DFT-LDA gives SrSF (C2/m) a shear sound speed (polycrystalline) of 2.805 km/s and a Debye temperature derived from elastic moduli of 352.5 K.
PET-OMAD-S (machine-learned potential) predicts that Mg2Ge2AsP3 (C2) has a shear sound speed (polycrystalline) of 2.891 km/s and a Debye temperature derived from elastic moduli of 340.6 K.
DFT (PBEsol) gives Co2Cu2Al (I4/mmm) a shear sound speed (polycrystalline) of 3.032 km/s and a Debye temperature derived from elastic moduli of 453.0 K.
HISS predicts that ZrCoNiSi2 (I-4m2) has a shear sound speed (polycrystalline) of 4.103 km/s and a Debye temperature derived from elastic moduli of 567.9 K.
DFT (PBEsol) gives In2Ga3AlP6 (P-4m2) a shear sound speed (polycrystalline) of 3.228 km/s and a Debye temperature derived from elastic moduli of 382.5 K.
DFT (PBEsol) gives K4SeS5 (Cm) a shear sound speed (polycrystalline) of 2.170 km/s and a Debye temperature derived from elastic moduli of 240.9 K.
DFT (PBEsol) gives AgCuCdGeSeS3 (P1) a shear sound speed (polycrystalline) of 2.065 km/s and a Debye temperature derived from elastic moduli of 248.8 K.
DFT (PBEsol) gives SrCa3Cd2O6 (C2) a shear sound speed (polycrystalline) of 3.422 km/s and a Debye temperature derived from elastic moduli of 472.9 K.
DFT (PBEsol) predicts that Co2AgGa2 (P-3m1) has a shear sound speed (polycrystalline) of 2.017 km/s and a Debye temperature derived from elastic moduli of 280.8 K.
BEEF-vdW predicts that MgSiPSb (I2_12_12_1) has a shear sound speed (polycrystalline) of 2.820 km/s and a Debye temperature derived from elastic moduli of 317.4 K.
DFT (PBEsol) gives Sc2Co3Ir3B4 (Cmmm) a shear sound speed (polycrystalline) of 3.451 km/s and a Debye temperature derived from elastic moduli of 508.2 K.
DFT (PBEsol) gives Ca4SeS2Te (Pmmm) a shear sound speed (polycrystalline) of 3.123 km/s and a Debye temperature derived from elastic moduli of 350.4 K.